Calculated properties

Pd2Si [No. 189], freestanding 1.24-nm-diameter nanowire oriented along the [0001] direction, 30 atoms per unit cell, composition Pd20Si10 by r2SCAN (remark: this method missed its lab check on elements' work functions) -> work function 4.58 eV
OZn [No. 186], wurtzite-type, compressed along [0001] with transverse and shear stresses relaxed to zero by r2SCAN -> true compressive stress (at 0.8% compressive strain) 1.21 GPa, true compressive stress (at 2% compressive strain) 2.67 GPa, true compressive stress (at 4% compressive strain) 4.90 GPa, true compressive stress (at 6% compressive strain) 6.60 GPa, true compressive stress (at 8% compressive strain) 7.46 GPa, true compressive stress (at 8.8% compressive strain) 7.43 GPa
(Zn, Zr) co-doped layered hexagonal GaN with 16.7% Zn and 16.7% Zr on the cation sites, layers held flat, lattice-matched in plane to wurtzite (0001), biaxially strained by +2%, one SQS supercell (Ga32Zn8Zr8N48) by r2SCAN (remark: not checked against measurements) -> energy relative to the wurtzite film 281.2 meV per formula unit
clean GaP(001)-2×4 with mixed dimers, reaction AsH2C(CH3)3(g) → AsHC(CH3)3* + H* (dissociative adsorption; AsHC(CH3)3 goes to the Ga atom and H to the P atom) at the two atoms of one dimer (bare Ga and bare P), simulation box cross-sectional area: 2.36 nm2 by r2SCAN+rVV10 (remark: not checked against measurements) -> adsorption energy before reaction (negative if bound) -0.91 eV, reaction energy (from the separated reactants to the product) -1.16 eV
amorphous In-Zn mixed oxide with a molar In-to-Zn ratio of 2:1, In atom (bonded to 5 O; 3.57 Å from the defect) at interstitial H (charge +1; as a hydroxyl; nearest metals Zn at 2.5 Å, In at 2.6 Å, In at 2.7 Å, In at 3.1 Å and Zn at 3.1 Å) by r2SCAN (remark: not checked against measurements; a learned potential made the glass; includes a lasting rearrangement of the glass; without the cell's charged background, about 0.2 eV higher per unit of positive charge; with the core hole its sign may differ) -> initial-state In 1s binding-energy shift (relative to its element's mean in the defect-free film) 0.22 eV, initial-state In 1s binding-energy shift (relative to the same atom without the defect) -0.07 eV
gaseous Al(nBu)Cl2, name: butyldichloroaluminium by binary-encounter-Bethe (BEB) theory on G0W0 levels//ωB97X-D3(BJ) (remark: not checked against measurements) -> total electron-impact ionization cross section at 12 eV 0.264 Å², total electron-impact ionization cross section at 15 eV 2.67 Å², total electron-impact ionization cross section at 20 eV 7.75 Å², total electron-impact ionization cross section at 30 eV 14.8 Å², total electron-impact ionization cross section at 50 eV 20.2 Å², total electron-impact ionization cross section at 70 eV 21.1 Å²
α-Al2O3 [No. 167], Ca–Zr complex (Ca(Al)–Zr(Al)), q = +2, S = 1, approximate C1 symmetry by DD-PBE0 on HSE06 geometries -> net spin on all the Al atoms -0.04 electrons, net spin on all the Ca atoms 0.03 electrons, net spin on all the O atoms 2.01 electrons, net spin on all the Zr atoms 0.00 electrons
amorphous SiO2 surface model (OH coverage = 4.1 nm⁻²), band of the Si-O stretch of OH bonded to Si (mixed with the Si-O stretch of O bonded to Hf and Si; 2 modes per cell) at the reacting site after the step O-H* + O-Hf(C5H5)(NMe2)2* → (O)2Hf(C5H5)(NMe2)* + HNMe2 (earlier: HfCp(NMe2)3 binds at O-H and loses NMe2 as HNMe2), computational cell 1.5 nm² in area by rev-vdW-DF2 (remark: such values missed their lab check in r2SCAN+rVV10; one small patch, and a learned potential made the glass; the product may have lower forms) -> harmonic wavenumber (intensity-weighted mean) 943 cm-1
reaction Hf(HN(CH3)2)(N(CH3)2)(NH2)* → Hf(N(CH3)2)(NH2)* + HN(CH3)2* on Hf/N-terminated HfN(100) by harmonic transition-state theory on rev-vdW-DF2 (remark: this method missed its lab check on barriers; the barrier may be too low, as DFT didn't follow the whole path) -> log10 of the forward rate constant in s⁻¹ (200 °C) 6.9, log10 of the forward rate constant in s⁻¹ (300 °C) 8.0, log10 of the forward rate constant in s⁻¹ (400 °C) 8.8, log10 of the backward rate constant in s⁻¹ (300 °C, per site at unit coverages) 7.1
baddeleyite (O2Zr), C–Y complex (C(O)–Y(Zr)), lowest-energy configuration for each charge state by r2SCAN (remark: the supercell may bias an open shell's anisotropy; not checked against measurements) -> lowest principal value of the elastic dipole (positive if it expands the crystal) (charge 0) 6.2 eV, middle principal value of the elastic dipole (positive if it expands the crystal) (charge 0) 12.1 eV, highest principal value of the elastic dipole (positive if it expands the crystal) (charge 0) 19.3 eV
trifluoroacetylacetone (enol) adsorbed on bare monoclinic HfO2(-111), coverage 0.76 × 10¹⁴ cm⁻², molecular state by ωB97M-V//r2SCAN+rVV10 (remark: not checked against measurements; at best metastable, as a reacted form is lower in r2SCAN+rVV10) -> adsorption energy (negative if bound) -2.51 eV
bare Si(100), with buckled dimers (p(2×2)), one impact of a neutral 50 eV Ar atom, incident at 55° from the normal, on a line that passes 1.52 Å from Si 0.7 Å below the top and 1.34 Å from Si 1.4 Å below the top, slab at 0 K, depths below the host's highest atom, negative above it by r2SCAN molecular dynamics (remark: one trajectory, not a mean) -> kinetic energy of the slab (at 0.8 fs) 0.00 eV, kinetic energy of the slab (at 5 fs) 0.00 eV, kinetic energy of the slab (at 9.2 fs) 0.00 eV, kinetic energy of the slab (at 13.4 fs) 0.00 eV, kinetic energy of the slab (at 17.6 fs) 0.01 eV, kinetic energy of the slab (at 21.8 fs) 0.01 eV